Formula  Symmetry  Case  Theory  Density of states within about 0.4 eV of the Fermi level [states/eV per atom]
intermetallic Sr$_{2}$Zn$_{4}$InAl$_{3}$  P-4m2  neutral point defect Al$_{Zn}$ (site 1 of 3), 30 atoms per supercell  DFT-HSE06  0.301